First-principles data

Q: What does r2SCAN give for SnS2 (Pna21)?
A: The density is 3.549 g/cc, the mean NN distance is 2.405 angstrom, the a is 6.486 angstrom, the unit cell dimension b is 8.339 angstrom, the c-axis length is 6.327 angstrom and the average distance from the Sn site to its 4 nearest neighbors is 2.411 angstrom.
In experiments on SnS2 (P-3m1), the density is 4.6 g/cm³.

Task: estimate the r2SCAN result for NiAu8 (I4/mmm).
Answer: density 17.97 g/cc, mean NN distance 2.819 angstrom, a 8.713 angstrom, c-axis length 3.979 angstrom and average distance from the Au site to its 12 nearest neighbors 2.881 angstrom

Task: estimate the r2SCAN result for Al<sub>4</sub>NPAs<sub>2</sub> (P-4m2).
Answer: density 3.417 g/cc, mean NN distance 2.249 angstrom, a 3.764 angstrom, c-axis length 10.39 angstrom and d<sub>avg</sub> (Al site to first-shell neighbours) 2.265 angstrom

Task: estimate the HSE06 result for SrBa<sub>3</sub>AsSe<sub>2</sub>I (Pm).
Answer: density 4.768 g/cc, mean NN distance 3.242 angstrom, a 8.135 angstrom, unit cell dimension b 4.724 angstrom, c-axis length 8.225 angstrom and β angle of the conventional unit cell 108.7 deg

Task: estimate the r2SCAN result for Ti2Zn (P63/mmc) (remark: doubtful: a missing or small moment may come from starting with too little spin, or none).
Answer: density 5.589 g/cc, mean NN distance 2.642 angstrom, a 4.488 angstrom, c-axis length 5.488 angstrom and average distance from the Zn site to its 11 nearest neighbors 2.805 angstrom

Task: estimate the r2SCAN result for Hf2V2CN3 (Pmm2).
Answer: density 10.00 g/cc, mean NN distance 2.150 angstrom, a 3.088 angstrom, unit cell dimension b 4.468 angstrom, c-axis length 6.173 angstrom and average distance from the V site to its 6 nearest neighbors 2.174 angstrom

Q: What does HSE06 give for IrPSe (P2<sub>1</sub>3)?
A: The density is 10.30 g/cc, the mean NN distance is 2.323 angstrom, the a is 5.798 angstrom and the average distance from the Ir site to its 6 nearest neighbors is 2.426 angstrom.
In experiments on it, the density is 10.3 g/cm³ (pyrite type, 298 K, ordered, X-ray density) and a = 5.798 Å (pyrite type, 298 K, ordered).

Q: What does r2SCAN give for HgTe (F-43m) (-1.5% [110] uniaxial strain)?
A: The density is 7.692 g/cc, the mean NN distance is 2.844 angstrom, the distance from tellurium to the closest atom in its first coordination shell is 2.844 angstrom, the distance from Te to its farthest first-shell neighbor is 2.846 angstrom and the average Poisson strain is 0.519 %.
Experiment gives unstrained HgTe (zincblende, F-43m) a density of 8.07 g/cm³.

Task: estimate the r2SCAN result for Au<sub>2</sub>PtHf (P4/mmm).
Answer: density 18.01 g/cc, mean NN distance 2.822 angstrom, a 3.991 angstrom, c-axis length 4.444 angstrom and average distance from the Au site to its 12 nearest neighbors 2.932 angstrom

Task: estimate the r2SCAN+D3(BJ) result for Nb<sub>2</sub>TaTe<sub>6</sub>H<sub>3</sub> (Cm).
Answer: density 7.700 g/cc, mean NN distance 2.445 angstrom, a 6.212 angstrom, unit cell dimension b 10.76 angstrom, c-axis length 7.614 angstrom and β angle of the conventional unit cell 105.8 deg

Q: What does r2SCAN give for CdMgZnTe3 (Cc)?
A: The density is 4.994 g/cc, the mean NN distance is 2.707 angstrom, the a is 7.803 angstrom, the unit cell dimension b is 13.56 angstrom, the c-axis length is 7.785 angstrom and the β angle of the conventional unit cell is 109.2 deg.

Task: estimate the r2SCAN result for Ca<sub>2</sub>OSe (I-42d).
Answer: density 3.335 g/cc, mean NN distance 2.410 angstrom, a 6.632 angstrom, c-axis length 7.931 angstrom and average distance from the Ca site to its 2 nearest neighbors 2.244 angstrom

Task: estimate the r2SCAN result for Ta4WN5 (P-6m2).
Answer: density 15.24 g/cc, mean NN distance 2.211 angstrom, a 2.927 angstrom, c-axis length 14.35 angstrom and average distance from the W site to its 6 nearest neighbors 2.192 angstrom

Q: What does HSE06 give for Rb2AuBr (Cmcm)?
A: The density is 4.562 g/cc, the mean NN distance is 3.328 angstrom, the a is 4.888 angstrom, the unit cell dimension b is 26.90 angstrom, the c-axis length is 4.958 angstrom and the average distance from the Br site to its 6 nearest neighbors is 3.469 angstrom.

Task: estimate the r2SCAN result for Zn<sub>4</sub>Se<sub>2</sub>STe (I-42m).
Answer: density 5.176 g/cc, mean NN distance 2.413 angstrom, a 5.711 angstrom, c-axis length 11.39 angstrom, mean Se–neighbor distance (4 nearest neighbors) 2.468 angstrom and mean S–neighbor distance (4 nearest neighbors) 2.351 angstrom

Task: estimate the r2SCAN result for Fe<sub>2</sub>SiGe (P4/mmm).
Answer: density 8.084 g/cc, mean NN distance 2.420 angstrom, mean Si–neighbor distance (8 nearest neighbors) 2.420 angstrom and mean Ge–neighbor distance (8 nearest neighbors) 2.420 angstrom

Task: estimate the r2SCAN result for ZrAu (Cmcm).
Answer: density 11.74 g/cc, mean NN distance 2.832 angstrom, a 3.477 angstrom, unit cell dimension b 10.59 angstrom, c-axis length 4.428 angstrom and average distance from the Au site to its 11 nearest neighbors 3.008 angstrom

Q: What does r2SCAN give for BAsO4 (F-43m)?
A: The density is 2.720 g/cc, the mean NN distance is 1.484 angstrom, the a is 7.150 angstrom and the average distance from the As site to its 4 nearest neighbors is 1.645 angstrom.
Experiment gives BAsO4 (I-4) a density of 3.642 g/cm³.

Task: estimate the r2SCAN result for PbNi<sub>5</sub> (Cmmm).
Answer: density 11.14 g/cc, mean NN distance 2.493 angstrom, a 3.726 angstrom, unit cell dimension b 10.93 angstrom, c-axis length 3.666 angstrom and average distance from the Pb site to its 12 nearest neighbors 2.654 angstrom

Q: What does r2SCAN give for ZrWSi (Fmmm)?
A: The density is 10.30 g/cc, the mean NN distance is 2.623 angstrom, the a is 5.131 angstrom, the unit cell dimension b is 8.453 angstrom, the c-axis length is 9.019 angstrom and the average distance from the Zr site to its 15 nearest neighbors is 3.038 angstrom.

Task: estimate the r2SCAN+rVV10 result for CoBa2I6 (C2/m).
Answer: density 5.283 g/cc, mean NN distance 3.051 angstrom, a 14.02 angstrom, unit cell dimension b 4.639 angstrom, c-axis length 10.59 angstrom and β angle of the conventional unit cell 92.12 deg

Q: What does PBEsol give for InSc<sub>2</sub>La (P4/mmm)?
A: The density is 5.702 g/cc, the mean NN distance is 3.144 angstrom, the a is 3.433 angstrom, the c-axis length is 8.492 angstrom and the average distance from the Sc site to its 13 nearest neighbors is 3.331 angstrom.

Task: estimate the r2SCAN result for BaAuCdGe2 (I-4m2).
Answer: density 8.304 g/cc, mean NN distance 2.829 angstrom, a 4.617 angstrom, c-axis length 11.10 angstrom and average distance from the Cd site to its 4 nearest neighbors 2.749 angstrom

Q: What does r2SCAN give for L12 GaPt<sub>3</sub>?
A: The density is 18.22 g/cc, the mean NN distance is 2.763 angstrom, the a is 3.908 angstrom and the average distance from the Ga site to its 12 nearest neighbors is 2.763 angstrom.
Experiment gives GaPt3 (Pm-3m) a = 3.892 Å (γ', AuCu3 type).